Computed values

r2SCAN run on Mo interfacial diffusion along the coincidence boundary between Rh(111) and 3C-SiC(111) terminated by Si, 4:3 supercell match, relative rotation 30°, with the strain (0.7% and 0.7%) applied to SiC (remark: this method missed its lab check; an idealized interface) finished: migration barrier of the pair of substitutional Mo and a vacancy on Rh sites (along [-101]) = 2.19 eV, migration barrier of the pair of substitutional Mo and a vacancy on Rh sites (along [1-21]) = 2.19 eV